* polar orthorhombic (Pca21) Hf0.5Zr0.5O2 with Gd on 6.25% of the cation sites, Sc on 6.25% of the cation sites and compensating vacancies on 3.12% of the O sites, stress-free, one quasi-random Hf14Zr14Gd2Sc2O62 cell, uniform polarization reversal with oxygen crossing the cation planes, through Pbcm: r2SCAN+rVV10 (remark: not checked against measurements; the polar phase is strongly distorted) transition-state energy for polarization switching, relative to the initial polar state 162.7 meV per formula unit, energy of the switched state relative to the initial state, with the dopant sites unchanged 36.0 meV per formula unit, half the switched polarization along c 72.9 μC/cm2
* orthorhombic Pca2_1 Hf0.5Zr0.5O2 with La and Si on 6.25% and 3.12% of the cation sites and compensating V_O on 1.56% of the O sites, unstressed, one Zr15Hf14La2SiO63 SQS, +P to −P along the lowest unconstrained path located, 32 f.u. switched: DFT-LDA (remark: not checked against measurements) transition-state energy for polarization switching, relative to the initial polar state 17.4 meV per formula unit